First-principles data

Ca3NiN3 [Cmcm, no. 63] by MS1 => net magnetic moment μ 0.1 μB/atom
VNb2S3Se3 [P3m1, no. 156], in the unit cell of TaNb2S3Se3 by r2SCAN+rVV10 => net magnetic moment μ 0.1 μB/atom
Ti2Cu3 [I4/mmm, no. 139], +1% equibiaxial strain in (001) by optB88-vdW => net magnetic moment μ 0.2 μB/atom
NiPd4In [Cmmm] by GGA-PBEsol => net magnetic moment μ 0.1 μB/atom
CmPd3 [Pm-3m, no. 221] by PBEsol+SOC => net magnetic moment μ 0.0 μB/atom
AmO2 [P42/mnm] by HSE06 hybrid DFT => net magnetic moment μ 1.7 μB/atom
Mg2FeO4 [Cmmm], spins up-up-down by WC => net magnetic moment μ 0.1 μB/atom
MnCoO4 [P21] by optB88-vdW (remark: doubtful) => net magnetic moment μ 0.3 μB/atom